Computed values

Q: What does r²SCAN give for orthorhombic CrGe2 [Pnma]?
A: The second-order elastic constant C11 is 154 GPa, the second-order elastic constant C12 is 36.4 GPa, the second-order elastic constant C13 is 38.2 GPa, the second-order elastic constant C22 is 169 GPa, the second-order elastic constant C23 is 22.7 GPa and the second-order elastic constant C33 is 187 GPa.

Q: What does r²SCAN give for rhombohedral Ga5Co11Mn4 [R-3m]?
A: The second-order elastic constant C11 is 350 GPa, the second-order elastic constant C12 is 117 GPa, the second-order elastic constant C13 is 83.4 GPa, the second-order elastic constant C33 is 379 GPa, the second-order elastic constant C44 is 84.7 GPa and the second-order elastic constant C14 is -45.3 GPa.